DFT results

P on In's site near the interface of Al2O3 on In-terminated InP(001), 0.9 Å into the InP from interface 1, the upper cation-terminated (001) face of InP against Al2O3, at a site bonded to 3 O + 2 P
functional: HISS
remark: one site in one model; shallow levels aren't counted
equilibrium charge state with E_F = E_VBM of InP: 0.00 e
favored charge state under n-type-limit conditions, E_F = E_C of InP: -1 e